compound & symmetry & system & functional & remark & result & experiment \\
\hline
2V_S (adjacent, on opposite sides of the layer) in free-standing monolayer 1T-PtS$_{2}$ & - & - & DFT-HSE06 & the defect holds the carrier little better than the perfect sheet does; an unsure charge correction; such values missed their lab check & (2+/1+) defect level above the top of the valence band -0.20 eV; (2+/1+) defect level below the bottom of the conduction band 2.89 eV; (+2/+1) transition level referenced to vacuum -7.21 eV & - \\
substitutional O on the S site in a freestanding puckered SnS monolayer & - & - & dielectric-dependent range-separated hybrid r²SCAN & one charge is never the lowest in HSE06 (negative U); an unsure charge correction; such values missed their lab check & (2+/1+) defect level above the top of the valence band 0.48 eV; (2+/1+) defect level below the bottom of the conduction band 2.61 eV; (+2/+1) transition level referenced to vacuum -5.19 eV & - \\
alpha-Al$_{2}$O$_{3}$ & R$\bar{3}$c & Ru substituting for Al (Ru$_{Al}$), global-minimum configuration found for each charge state & DFT-HSE06 & not checked against measurements & (1+/0) defect level above the top of the valence band 2.71 eV; pressure coefficient of the (+1/0) charge transition level with respect to the valence band edge 2 meV/GPa; ∂(E$_{CBM}$ − ε(+1/0))/∂P 49 meV/GPa & - \\
2H-AlN & - & P at an interstitial site (P$_{i}$) & DD-RSH-CAM & a lower state may be missing; an unsure finite-size correction; this method missed its lab check & (5+/3+) defect level above the top of the valence band 1.85 eV; (5+/3+) defect level below the bottom of the conduction band 4.55 eV & - \\
B-Nb$_{2}$O$_{5}$ & - & H substituting for O (H$_{O}$), Wyckoff position 8f, coordinated by 2 Nb at 1.94 Å on average & DD-RSH-CAM & this method missed its lab check & (1+/0) defect level above the top of the valence band 4.15 eV; donor ionization energy (1+/0) 0.82 eV & - \\
free-standing single layer of WSi$_{2}$N$_{4}$ with one Si atom missing & - & - & rev-vdW-DF2 & an unsure charge correction; such values missed their lab check & (1-/2-) defect level above the top of the valence band 0.88 eV; (1-/2-) defect level below the bottom of the conduction band 1.20 eV; (-1/-2) transition level referenced to vacuum -4.47 eV & - \\
zinc blende InAs & - & Sn substituting for As (Sn$_{As}$) & DD-RSH-CAM & spin-orbit coupling matters here, and is left out; a charge may not be stable; this method missed its lab check & acceptor ionization energy (0/1-) 0.44 eV; (0/1-) defect level below the bottom of the conduction band 0.10 eV & InAs (zincblende, F-43m): defect level above the valence band 0.01 eV (for Sn, shallow acceptor) \\
BN & F$\bar{4}$3m & Cu at an interstitial site (Cu$_{i}$) & DD-RSH-CAM & a lower state may be missing; less sure for a partly filled d or f shell; this method missed its lab check & (2+/1+) defect level above the top of the valence band 1.26 eV; (2+/1+) defect level below the bottom of the conduction band 5.28 eV & - \\
greenockite (CdS) & - & Ni substituting for Cd (Ni$_{Cd}$) & r²SCAN+rVV10 with HSE06 band edges & less sure for a partly filled d or f shell; this method missed its lab check & (1+/0) defect level above the top of the valence band 0.46 eV; donor ionization energy (1+/0) 1.77 eV & - \\
fluorine adatom on free-standing single-layer 1T-SnSe$_{2}$ & - & - & dielectric-dependent range-separated hybrid r²SCAN & the defect holds the carrier little better than the perfect sheet does; the same atoms are lower as another defect; a charge is only barely stable; such values missed their lab check & (2+/1+) defect level above the top of the valence band 0.38 eV; (2+/1+) defect level below the bottom of the conduction band 1.98 eV; (+2/+1) transition level referenced to vacuum -6.67 eV & - \\
Al_Mo defect in a free-standing 2H-MoSe$_{2}$ monolayer & - & - & dielectric-dependent range-separated hybrid r²SCAN & such values missed their lab check & (1+/0) defect level above the top of the valence band 0.23 eV; donor ionization energy (1+/0) 2.21 eV; (+1/0) transition level referenced to vacuum -5.76 eV; acceptor ionization energy (0/1-) 1.37 eV; (0/1-) defect level below the bottom of the conduction band 1.06 eV; (0/-1) transition level referenced to vacuum -4.61 eV & - \\
vacancy of Se in free-standing monolayer MoSSe (Janus 2H) & - & - & dielectric-dependent range-separated hybrid r²SCAN & such values missed their lab check & (1+/0) defect level above the top of the valence band -0.01 eV; donor ionization energy (1+/0) 2.60 eV; (+1/0) transition level referenced to vacuum -6.34 eV; acceptor ionization energy (0/1-) 1.86 eV; (0/1-) defect level below the bottom of the conduction band 0.73 eV; (0/-1) transition level referenced to vacuum -4.47 eV & - \\
zinc-blende SiGe & F-43m & Se on Si's site, an ordered alloy, in its lowest form at each charge & DFT-HSE06 & not checked against measurements & (2+/1+) defect level above the top of the valence band 0.40 eV; pressure coefficient of the (+2/+1) charge transition level with respect to the valence band edge -1 meV/GPa; ∂(E$_{CBM}$ − ε(+2/+1))/∂P -16 meV/GPa & - \\
gold adatom on free-standing single-layer 1T-SnS$_{2}$ & - & - & dielectric-dependent range-separated hybrid r²SCAN & depends on the cell's size; such values missed their lab check & acceptor ionization energy (0/1-) 3.07 eV; (0/1-) defect level below the bottom of the conduction band 0.51 eV; (0/-1) transition level referenced to vacuum -4.95 eV & - \\
HfZrO4 & Pc & Co on Hf's site, net spin 4 μB at charge +1 and 5 μB at charge 0, in a metastable form at charge +1 & HISS & the same atoms are lower as another defect; may be a broken-symmetry spin state; the host itself traps this carrier about as well; this method missed its lab check & (1+/0) defect level above the top of the valence band 0.86 eV; donor ionization energy (1+/0) 5.63 eV & - \\
Al$_{7}$BN$_{8}$ & Cm & H at an interstitial site (H$_{i}$), ordered alloy & r²SCAN with HSE06 band edges & a lower state may be missing; the host's gap may be too narrow & (1+/1-) defect level above the top of the valence band 3.53 eV; (1+/1-) defect level below the bottom of the conduction band 1.56 eV & - \\
ordered Ge$_{0.25}$Si$_{0.75}$ & P$\bar{4}$m2 & Zn at an interstitial site (Zn$_{i}$), ordered alloy & r²SCAN with HSE06 band edges & a charge may not be stable; a lower state may be missing; this method missed its lab check & (2+/1+) defect level above the top of the valence band 0.16 eV; (2+/1+) defect level below the bottom of the conduction band 0.76 eV & - \\
H_ad–Mn_W complex, free-standing 2H-phase WSe$_{2}$ single layer & - & - & r²SCAN+rVV10 with spin–orbit coupling & the same atoms are lower as another defect; such values missed their lab check & (1+/0) defect level above the top of the valence band 0.06 eV; donor ionization energy (1+/0) 1.36 eV; (+1/0) transition level referenced to vacuum -5.03 eV; acceptor ionization energy (0/1-) 0.91 eV; (0/1-) defect level below the bottom of the conduction band 0.50 eV; (0/-1) transition level referenced to vacuum -4.18 eV & - \\
β-Ga$_{2}$O$_{3}$ & - & P substituting for Ga (P$_{Ga}$), Wyckoff letter i, multiplicity 4, bonded to 4 O, mean bond length 1.85 Å & DD-RSH-CAM + a hydrogenic model with r²SCAN's band mass & the host's gap may be too wide & (2+/1+) defect level above the top of the valence band 5.62 eV; (2+/1+) defect level below the bottom of the conduction band 0.12 eV; (1+/0) defect level above the top of the valence band 5.71 eV; donor ionization energy (1+/0) 0.03 eV & - \\
extra tin atom in sp² amorphous BN & - & averaged over cells with only the lowest-energy site of each counted & HSE06 on r²SCAN geometries & not checked against measurements; the glass is a bond-switching model; the guest binds to a flaw of the glass in some cells; an electronic state is unsure; this method may prefer other sites & (2+/0) defect level above the top of the valence band 1.79 eV & - \\
zinc blende InP & - & Zr substituting for In (Zr$_{In}$) & DFT-HSE06 & less sure for a partly filled d or f shell; this method missed its lab check & (1+/0) defect level above the top of the valence band 1.37 eV; donor ionization energy (1+/0) 0.05 eV & - \\
Co atom inserted into amorphous Si$_{3}$N$_{4}$ & - & averaged over cells with only the lowest-energy site of each counted & HSE06 on r²SCAN geometries & not checked against measurements; a learned potential made the glass; the guest binds to a flaw of the glass in some cells; charge or spin leaves the guest in some cells; an electronic state is unsure; inside a band & (3+/2+) defect level above the top of the valence band -0.44 eV & - \\
ZrO$_{2}$ & P4$_{2}$/nmc & Ru at an interstitial site (Ru$_{i}$) & G0W0@r²SCAN + r²SCAN relaxation energies & a lower state may be missing; less sure for a partly filled d or f shell; the host's gap may be too narrow; not converged with the cell's size; not checked against measurements & (3+/2+) defect level above the top of the valence band 2.25 eV; (2+/0) defect level above the top of the valence band 4.32 eV & - \\
diamond cubic Si & Fd$\bar{3}$m & substitutional Cl (Cl$_{Si}$) & DD-RSH-CAM & - & (1+/0) defect level above the top of the valence band 0.81 eV; donor ionization energy (1+/0) 0.28 eV & - \\
wurtzite GaN & P6$_{3}$mc & Os substituting for Ga (Os$_{Ga}$), net magnetization 0 μB (q = +1), 1 μB (q = 0) & DFT-HSE06 & - & (1+/0) defect level above the top of the valence band 2.87 eV; donor ionization energy (1+/0) 0.34 eV & - \\
ZnInGaO4 & R3m & Ir on Ga's site & DD-RSH-CAM & spin-orbit coupling matters here, and is left out; less sure for a partly filled d or f shell; the carriers may be the host's own; a charge may not be stable; the host's gap may be too wide & (3+/2+) defect level above the top of the valence band 0.64 eV; (3+/2+) defect level below the bottom of the conduction band 3.82 eV & - \\
cubic Sc2O3 & Ia-3 & interstitial As & r²SCAN with HSE06 band edges & a lower state may be missing; an unsure finite-size correction; the host's gap may be too narrow & (5+/3+) defect level above the top of the valence band 1.31 eV; (5+/3+) defect level below the bottom of the conduction band 4.39 eV; (3+/1+) defect level above the top of the valence band 2.68 eV; (3+/1+) defect level below the bottom of the conduction band 3.02 eV & - \\
substitutional In on the Sn site in a freestanding puckered SnSe monolayer & - & - & r²SCAN+rVV10 with spin–orbit coupling & one charge is never the lowest in HSE06 (negative U); such values missed their lab check & (1+/0) defect level above the top of the valence band 0.46 eV; donor ionization energy (1+/0) 0.84 eV; (+1/0) transition level referenced to vacuum -4.18 eV; acceptor ionization energy (0/1-) 0.52 eV; (0/1-) defect level below the bottom of the conduction band 0.78 eV; (0/-1) transition level referenced to vacuum -4.13 eV & - \\
gamma-InSe & R3m & interstitial As & DFT-HSE06 & a lower state may be missing; this method missed its lab check & (1+/0) defect level above the top of the valence band 0.44 eV; donor ionization energy (1+/0) 0.71 eV; acceptor ionization energy (0/1-) 0.85 eV; (0/1-) defect level below the bottom of the conduction band 0.31 eV & - \\
interstitial Co inside the layer in free-standing monolayer 2H-MoTe2 & - & - & dielectric-dependent range-separated hybrid r²SCAN & such values missed their lab check & (2+/1+) defect level above the top of the valence band -0.17 eV; (2+/1+) defect level below the bottom of the conduction band 2.07 eV; (+2/+1) transition level referenced to vacuum -5.57 eV; (1+/0) defect level above the top of the valence band 0.49 eV; donor ionization energy (1+/0) 1.42 eV; (+1/0) transition level referenced to vacuum -4.91 eV & - \\
macedonite (PbTiO$_{3}$) & - & Mo substituting for Pb (Mo$_{Pb}$) & G0W0@r²SCAN + r²SCAN relaxation energies & less sure for a partly filled d or f shell; the host's gap is unsure; not converged with the cell's size; not checked against measurements & (4+/3+) defect level above the top of the valence band 1.03 eV & - \\
α-Si3N4 & P31c & interstitial Pt & DD-RSH-CAM & a lower state may be missing; spin-orbit coupling matters here, and is left out; less sure for a partly filled d or f shell; the carriers may be the host's own; a charge may not be stable; this method missed its lab check & (2-/4-) defect level above the top of the valence band 6.74 eV; (2-/4-) defect level below the bottom of the conduction band 0.51 eV & - \\